Simulation summary

| Crystal | Case | Method | Remark | Result |
|---|---|---|---|---|
| reaction Al(CH3CH(CH2)CH3)I* → Al(CH3CH(CH2)CH3)* + I* on Al-terminated θ-CuAl2(001) | - | harmonic transition-state theory on optB88-vdW//rev-vdW-DF2 | the same calculation in rev-vdW-DF2 missed its lab check on barriers | log10 of the forward rate constant in s⁻¹ (200 °C) 9.7; log10 of the forward rate constant in s⁻¹ (300 °C) 10.3; log10 of the forward rate constant in s⁻¹ (400 °C) 10.6; log10 of the backward rate constant in s⁻¹ (300 °C, per site at unit coverages) 12.7 |
| the reaction Al(C2H5)(acac)* → Al(C2H5)* + acac* on Al/Ir-terminated IrAl(110) | acac: acetylacetonate | harmonic transition-state theory on RPBE//rev-vdW-DF2 | the saddle has no imaginary mode on a rigid slab; the surface itself rearranges; a much lower path may exist | log10 of the forward rate constant in s⁻¹ (200 °C) -0.2; log10 of the forward rate constant in s⁻¹ (300 °C) 2.2; log10 of the forward rate constant in s⁻¹ (400 °C) 3.8; log10 of the backward rate constant in s⁻¹ (300 °C, per site at unit coverages) 5.6 |
| CH3C* → CH3* + C* on Mo(111) | - | harmonic transition-state theory on optB88-vdW//rev-vdW-DF2 | the same calculation in rev-vdW-DF2 missed its lab check on barriers | log10 of the forward rate constant in s⁻¹ (200 °C) 2.8; log10 of the forward rate constant in s⁻¹ (300 °C) 4.7; log10 of the forward rate constant in s⁻¹ (400 °C) 6.0; log10 of the backward rate constant in s⁻¹ (300 °C, per site at unit coverages) 4.2 |
| the reaction C6H6* + O* → cyclo[CCHCHCHCHCH]* + OH* on Ru(10-11) | - | harmonic transition-state theory on rev-vdW-DF2 | this method missed its lab check on barriers | log10 of the forward rate constant in s⁻¹ (200 °C, per site at unit coverages) -1.8; log10 of the forward rate constant in s⁻¹ (300 °C, per site at unit coverages) 0.8; log10 of the forward rate constant in s⁻¹ (400 °C, per site at unit coverages) 2.6; log10 of the backward rate constant in s⁻¹ (300 °C, per site at unit coverages) 5.0 |
| reaction RhO(MeCp)* → Rh(MeCp)* + O* on Rh(211) | - | harmonic transition-state theory on r2SCAN+rVV10//rev-vdW-DF2 | the same calculation in rev-vdW-DF2 missed its lab check on barriers; the slab's lower magnetic state isn't used | log10 of the forward rate constant in s⁻¹ (200 °C) 11.5; log10 of the forward rate constant in s⁻¹ (300 °C) 11.7; log10 of the forward rate constant in s⁻¹ (400 °C) 11.8; log10 of the backward rate constant in s⁻¹ (300 °C, per site at unit coverages) 8.0 |
| dissociation of adsorbed SiCl3CH3 into SiCl2CH3* and Cl* on Si-terminated NiSi2(111) | - | harmonic transition-state theory on optB88-vdW//rev-vdW-DF2 | the same calculation in rev-vdW-DF2 missed its lab check on barriers | log10 of the forward rate constant in s⁻¹ (200 °C) 5.3; log10 of the forward rate constant in s⁻¹ (300 °C) 6.5; log10 of the forward rate constant in s⁻¹ (400 °C) 7.3; log10 of the backward rate constant in s⁻¹ (300 °C, per site at unit coverages) -1.4; log10 of the reaction probability per collision from the gas (300 °C) -5.4 |
| the reaction SiC* → C* + Si* on Si-terminated TaSi2(10-12) | - | harmonic transition-state theory on optB88-vdW//rev-vdW-DF2 | the same calculation in rev-vdW-DF2 missed its lab check on barriers; the saddle has no imaginary mode on a rigid slab; the surface itself rearranges | log10 of the forward rate constant in s⁻¹ (200 °C) 0.7; log10 of the forward rate constant in s⁻¹ (300 °C) 2.8; log10 of the forward rate constant in s⁻¹ (400 °C) 4.4 |
| scission of SiHF* into SiH* and F* on the (100) face of the δ phase of Ni2Si terminated by Ni (axes b < a < c) | - | harmonic transition-state theory on optB88-vdW//rev-vdW-DF2 | the same calculation in rev-vdW-DF2 missed its lab check on barriers | log10 of the forward rate constant in s⁻¹ (200 °C) -1.4; log10 of the forward rate constant in s⁻¹ (300 °C) 1.0; log10 of the forward rate constant in s⁻¹ (400 °C) 2.8; log10 of the backward rate constant in s⁻¹ (300 °C, per site at unit coverages) 6.1 |
| bond scission in Ta(HBr)NBr2* to give TaNBr2* and HBr* on the N-terminated ε-TaN(10-11) slab | - | harmonic transition-state theory on RPBE//rev-vdW-DF2 | no saddle, as the path falls straight to the products | log10 of the forward rate constant in s⁻¹ (200 °C) 12.1; log10 of the forward rate constant in s⁻¹ (300 °C) 12.1; log10 of the forward rate constant in s⁻¹ (400 °C) 12.1; log10 of the backward rate constant in s⁻¹ (300 °C, per site at unit coverages) 6.2 |
| the reaction Rh(CH2CHCH2)2* + H* → Rh(CH2CHCH2)* + CH3CHCH2* on Al/Rh-terminated RhAl(110) | - | harmonic transition-state theory on rev-vdW-DF2 | this method missed its lab check on barriers | log10 of the forward rate constant in s⁻¹ (200 °C, per site at unit coverages) 4.1; log10 of the forward rate constant in s⁻¹ (300 °C, per site at unit coverages) 5.8; log10 of the forward rate constant in s⁻¹ (400 °C, per site at unit coverages) 7.0; log10 of the backward rate constant in s⁻¹ (300 °C, per site at unit coverages) 7.7 |
| reaction Al(C2H5)* → Al* + C2H5* on Al-terminated RuAl(100) | - | harmonic transition-state theory on r2SCAN+rVV10//rev-vdW-DF2 | the same calculation in rev-vdW-DF2 missed its lab check on barriers | log10 of the forward rate constant in s⁻¹ (200 °C) 8.5; log10 of the forward rate constant in s⁻¹ (300 °C) 9.2; log10 of the forward rate constant in s⁻¹ (400 °C) 9.6; log10 of the backward rate constant in s⁻¹ (300 °C, per site at unit coverages) 8.7 |
| bond scission in MoF6* yielding MoF5* + F* on hexagonal MoSi2(10-11) terminated by Si atoms | - | harmonic transition-state theory on RPBE//rev-vdW-DF2 | the surface itself rearranges | log10 of the forward rate constant in s⁻¹ (200 °C) 2.7; log10 of the forward rate constant in s⁻¹ (300 °C) 4.3; log10 of the forward rate constant in s⁻¹ (400 °C) 5.4; log10 of the backward rate constant in s⁻¹ (300 °C, per site at unit coverages) 1.4; log10 of the reaction probability per collision from the gas (300 °C) -3.0 |
| formation of N(CH3)2* and SiI2* from SiI2N(CH3)2* on (021)-oriented C49-TiSi2 with silicon termination (axis convention a < c < b) | - | harmonic transition-state theory on RPBE//rev-vdW-DF2 | the saddle has no imaginary mode on a rigid slab; further bonds break past the saddle | log10 of the forward rate constant in s⁻¹ (200 °C) 9.9; log10 of the forward rate constant in s⁻¹ (300 °C) 10.5; log10 of the forward rate constant in s⁻¹ (400 °C) 10.9 |
| elementary step *Al(CH3CH(CH2)CH3)2Br → *Al(CH3CH(CH2)CH3)Br + *CH3CH(CH2)CH3 over the Al-terminated Al3Ti (110) facet | - | harmonic transition-state theory on RPBE//rev-vdW-DF2 | no saddle, as the path falls straight to the products | log10 of the forward rate constant in s⁻¹ (200 °C) 12.7; log10 of the forward rate constant in s⁻¹ (300 °C) 12.7; log10 of the forward rate constant in s⁻¹ (400 °C) 12.7; log10 of the backward rate constant in s⁻¹ (300 °C, per site at unit coverages) 7.1; log10 of the reaction probability per collision from the gas (300 °C) -6.7 |
| H transfer from adsorbed Hacac to the Co(0001) surface to form adsorbed acetylacetonate | Hacac: acetylacetone (enol), acac: acetylacetonate | harmonic transition-state theory on RPBE//rev-vdW-DF2 | the reactant is unbound in this method, so this means little | log10 of the forward rate constant in s⁻¹ (200 °C) 7.3; log10 of the forward rate constant in s⁻¹ (300 °C) 8.4; log10 of the forward rate constant in s⁻¹ (400 °C) 9.2 |
| reaction CH3CH* + O* → CH2CH* + OH* on the Ir(211) surface | - | harmonic transition-state theory on rev-vdW-DF2 | this method missed its lab check on barriers | log10 of the forward rate constant in s⁻¹ (200 °C, per site at unit coverages) -3.5; log10 of the forward rate constant in s⁻¹ (300 °C, per site at unit coverages) -0.7; log10 of the forward rate constant in s⁻¹ (400 °C, per site at unit coverages) 1.3; log10 of the backward rate constant in s⁻¹ (300 °C, per site at unit coverages) -2.5 |
| the reaction Al(C2H5)I2* → Al(C2H5)I* + I* on Al/Sc-terminated Al3Sc(111) | - | harmonic transition-state theory on rev-vdW-DF2 | this method missed its lab check on barriers | log10 of the forward rate constant in s⁻¹ (200 °C) 11.1; log10 of the forward rate constant in s⁻¹ (300 °C) 11.3; log10 of the forward rate constant in s⁻¹ (400 °C) 11.5; log10 of the backward rate constant in s⁻¹ (300 °C, per site at unit coverages) 10.5; log10 of the reaction probability per collision from the gas (300 °C) 0.0 |
| SiCH3* + H* → CH4* + Si* on the silicon-terminated (111) surface of CoSi2 | - | harmonic transition-state theory on rev-vdW-DF2 | this method missed its lab check on barriers | log10 of the forward rate constant in s⁻¹ (200 °C, per site at unit coverages) -11.7; log10 of the forward rate constant in s⁻¹ (300 °C, per site at unit coverages) -7.3; log10 of the forward rate constant in s⁻¹ (400 °C, per site at unit coverages) -4.3; log10 of the backward rate constant in s⁻¹ (300 °C, per site at unit coverages) -5.5 |
| bond-breaking step that turns adsorbed CNH into adsorbed CN plus hydrogen adatom on N/Ti-terminated TiN(100) | - | harmonic transition-state theory on optB88-vdW//rev-vdW-DF2 | the same calculation in rev-vdW-DF2 missed its lab check on barriers | log10 of the forward rate constant in s⁻¹ (200 °C) 9.7; log10 of the forward rate constant in s⁻¹ (300 °C) 10.7; log10 of the forward rate constant in s⁻¹ (400 °C) 11.4; log10 of the backward rate constant in s⁻¹ (300 °C, per site at unit coverages) 4.3 |
| the reaction cyclo[CH(SiH)CHCHCHCH]* → cyclo[CH(Si)CHCHCHCH]* + H* on Si-terminated NbSi2(10-12) | - | harmonic transition-state theory on r2SCAN+rVV10//rev-vdW-DF2 | the same calculation in rev-vdW-DF2 missed its lab check on barriers | log10 of the forward rate constant in s⁻¹ (200 °C) 13.0; log10 of the forward rate constant in s⁻¹ (300 °C) 13.1; log10 of the forward rate constant in s⁻¹ (400 °C) 13.1; log10 of the backward rate constant in s⁻¹ (300 °C, per site at unit coverages) 9.2 |
| the reaction Cu(cod)* → Cu(cyclo[CH2CH2CHCHCH2CHCHCH])* + H* on Cu(111) | cod: 1,5-cyclooctadiene | harmonic transition-state theory on r2SCAN+rVV10//rev-vdW-DF2 | the same calculation in rev-vdW-DF2 missed its lab check on barriers; the barrier may be too low, as DFT didn't follow the whole path | log10 of the forward rate constant in s⁻¹ (200 °C) 0.3; log10 of the forward rate constant in s⁻¹ (300 °C) 2.5; log10 of the forward rate constant in s⁻¹ (400 °C) 4.1; log10 of the backward rate constant in s⁻¹ (300 °C, per site at unit coverages) 8.0 |
| bond-breaking step that turns adsorbed HN(CH3)2 into adsorbed N(CH3)2 plus hydrogen adatom on Al/Ni-terminated NiAl(110) | - | harmonic transition-state theory on r2SCAN+rVV10//rev-vdW-DF2 | the same calculation in rev-vdW-DF2 missed its lab check on barriers | log10 of the forward rate constant in s⁻¹ (200 °C) 3.5; log10 of the forward rate constant in s⁻¹ (300 °C) 5.2; log10 of the forward rate constant in s⁻¹ (400 °C) 6.4; log10 of the backward rate constant in s⁻¹ (300 °C, per site at unit coverages) 7.1; log10 of the reaction probability per collision from the gas (300 °C) -1.8 |